Calculated properties

baddeleyite (ZrO2), barium at the zirconium position (BaZr), q = -1, S = 1/2, approximately C1 symmetry by DD-PBE0 on HSE06 geometries (remark: this charge is never the stable one) → net spin magnetization summed over all Ba sites 0.02 electrons, net spin magnetization summed over all O sites 1.00 electrons, net spin magnetization summed over all Zr sites -0.03 electrons
monoclinic HfO2, niobium–barium defect pair (NbHf–BaHf), q = -2, S = 1/2, approximately C1 symmetry by HSE06 → net spin magnetization summed over all Ba sites 0.00 electrons, net spin magnetization summed over all Hf sites 0.04 electrons, net spin magnetization summed over all Nb sites 0.76 electrons, net spin magnetization summed over all O sites 0.20 electrons